Formula & Symmetry & Case & Functional & Result \\
\hline
monoclinic Ta5NbV2C8 (tantalum niobium vanadium carbide) & P2/m & - & PET-MAD-S 1.6 (machine-learned potential) & volume 10.6 Å³ per atom \\
Si3Ge2Sn & P3m1 & -1.2% biaxial strain in the (10-10) plane & DFT-PBE & volume 23.9 Å³ per atom \\
monoclinic Cu2GeO2 & C2/c & - & DFT-PBE & formation energy -0.65 eV per atom \\
SnGeO4 & Pmn21 & +1.5% uniaxial strain along [100] & DFT-PBE & volume 11.1 Å³ per atom \\